{"compound": "Co2NiCuIn4", "space_group": "Pmm2", "method": "DFT (PBEsol)", "net spin moment [μB/atom]": 0.09}
{"compound": "Ti2Cu3", "space_group": "P4/nmm", "method": "DFT (r2SCAN)", "net spin moment [μB/atom]": 0.08}
{"compound": "Co₄Y₂SiGe", "space_group": "No. 12", "system": "2 + 2 superlattice", "method": "DFT (r2SCAN)", "net spin moment [μB/atom]": 0.21}
{"compound": "Sn₂Pu", "space_group": "No. 191", "method": "vdW-DF-cx", "net spin moment [μB/atom]": 1.93}
{"compound": "CuNi₃", "space_group": "No. 12", "method": "DFT (LDA)", "net spin moment [μB/atom]": 0.36}
{"compound": "1T-VTe2", "space_group": "P-3m1", "method": "DFT (LDA)", "net spin moment [μB/atom]": 0.15}
{"compound": "CrGeO₂", "space_group": "No. 166", "method": "DFT (r2SCAN)", "net spin moment [μB/atom]": 0.74}
{"compound": "WFe3", "space_group": "Cmcm", "method": "DFT (r2SCAN)", "net spin moment [μB/atom]": 1.51}
{"compound": "MgMnMo2O8", "space_group": "P-1", "system": "2 + 2 superlattice", "method": "hybrid DFT (HSE06)", "remark": "not the ground state", "net spin moment [μB/atom]": 0.42}
{"compound": "GaAlFe₆", "space_group": "No. 123", "system": "1 + 1 superlattice", "method": "WC", "net spin moment [μB/atom]": 1.46}
{"compound": "VSnO4", "space_group": "P-421m", "system": "2 + 2 superlattice", "method": "optB86b-vdW+SOC", "net spin moment [μB/atom]": 0.17}
{"compound": "HfTi₂CrN₄", "space_group": "No. 8", "method": "MS-B86bl", "net spin moment [μB/atom]": 0.11}